Computed values

r2SCAN meta-GGA predicts that Ca3Fe2Zr2SiO12 (I4_1/acd) (remark: without LO-TO splitting) has a highest-frequency Γ mode without LO–TO splitting of 948 1/cm.
r²SCAN+rVV10 gives Ga2GeS (I-42d) a r2SCAN phonon thermal conductivity in the a direction at 300 K from Boltzmann transport theory of 10.92 W/m·K, a κ_lat,b (300 K, BTE, r2SCAN) of 10.92 W/m·K, a lattice thermal conductivity κL in the c direction at 300 K from the phonon BTE with the r2SCAN functional of 10.80 W/m·K, a MFP below which phonons contribute 50% of κ_lat at 300 K (r²SCAN, BTE) of 121.1 nm, an average lattice thermal conductivity κL at 300 K without isotope scattering (Boltzmann transport equation, r2SCAN) of 11.12 W/m·K and a proportion of heat-carrying phonon scattering due to four-phonon interactions in an r2SCAN BTE calculation at 300 K of 8.4 %.